At the HSE06 level, N on O's site in amorphous InGaZnO4 of low density (5.24 g/cm³) (mean over sites) (remark: a learned potential made the glass; not checked against measurements, and a related check on crystals missed; a single hole may be bound too weakly) shows an effective U of the defect of 0.48 eV.